Simulation summary

Si(110) with a full monolayer of atomic H in atop positions, ordered monolayer of the alkyne C8H6 (Si-H* + R-C≡CH → Si-CH=CHR*, R = phenyl), surface density 4.79 molecules per nm², 2 in each cell by optB88-vdW on rev-vdW-DF2 geometries (remark: not checked against measurements) -> energy change per molecule on reaction of the gas with the uncoated surface (negative if energy is released) -2.57 eV